Calculated properties

| compound | space group | functional | elastic constant C44 [GPa] | Poisson's ratio (Hill average) | longitudinal speed of sound in a polycrystal [km/s] | transverse speed of sound in a polycrystal [km/s] | elastic Debye temperature [K] |
|---|---|---|---|---|---|---|---|
| tetragonal ordered Sc0.6Al0.4N | No. 139 | PET-OMAD-S (machine-learned potential) | 180.7 | 0.185 | 10.14 | 6.305 | 955.2 |